Simulation summary

K₂NaGaP₂ in Ibam by r2SCAN+rVV10 -> energy spacing of the two uppermost valence bands 0.02 eV
Cs₂RbNpO₅ in Immm by r2SCAN -> energy spacing of the two uppermost valence bands 0.06 eV
SrSe₄Br₆ in P1̄ by r2SCAN+rVV10 -> energy spacing of the two uppermost valence bands 0.05 eV
Ra₂UO₂(PO₄)₂ in C2/m by r2SCAN -> energy spacing of the two uppermost valence bands 0.03 eV
RbAcGeO₄ in P2₁/m by r2SCAN -> energy spacing of the two uppermost valence bands 0.09 eV
Cs₂TlPaS₄ in P2/m by r2SCAN+rVV10 -> energy spacing of the two uppermost valence bands 0.76 eV
fergusonite LuTaO₄ in C2/c by r2SCAN -> energy spacing of the two uppermost valence bands 0.17 eV
Rb4AgI2Br in P2/m by r2SCAN+rVV10 -> energy spacing of the two uppermost valence bands 1.84 eV
Sr₅W₂N₇ in P1̄ by r2SCAN -> energy spacing of the two uppermost valence bands 1.25 eV
Tl₂Cu₂SnBr₆ in C2/m by r2SCAN+rVV10 -> energy spacing of the two uppermost valence bands 0.15 eV
La₂Cu₂O₂TeSe in P4mm by r2SCAN -> energy spacing of the two uppermost valence bands 0.00 eV
LiSrLaO3 in Pnma by r2SCAN -> energy spacing of the two uppermost valence bands 0.00 eV
As2S5 in C2/c by r2SCAN+rVV10 -> energy spacing of the two uppermost valence bands 0.05 eV
K₂ThTe₃O₁₂ in Pnma by r2SCAN -> energy spacing of the two uppermost valence bands 0.00 eV
PbHgF₄ in I4/mcm by r2SCAN -> energy spacing of the two uppermost valence bands 0.14 eV
Cu₈SiSe₆ in Pmn2₁ by r2SCAN -> energy spacing of the two uppermost valence bands 0.06 eV
NaGa(CO₃)₂ in R3̄ by r2SCAN -> energy spacing of the two uppermost valence bands 0.00 eV
KTeF₅ in Pbcm by r2SCAN -> energy spacing of the two uppermost valence bands 0.00 eV
LiBiPd2O4 in P4/nmm by r2SCAN -> energy spacing of the two uppermost valence bands 0.64 eV
K₃DyBi₂Se₆ in C2/m by r2SCAN+rVV10 -> energy spacing of the two uppermost valence bands 0.20 eV
Ba₂BiAlS₅ in Pnma by r2SCAN+rVV10 -> energy spacing of the two uppermost valence bands 0.00 eV
alpha-PbO2-type GeO₂ by r2SCAN -> energy spacing of the two uppermost valence bands 0.02 eV
ordered Li₂Zr₀.₅Ti₀.₅O₃ in C2 by r2SCAN -> energy spacing of the two uppermost valence bands 0.00 eV
LaNb₃O₉ in P2₁/m by r2SCAN -> energy spacing of the two uppermost valence bands 0.00 eV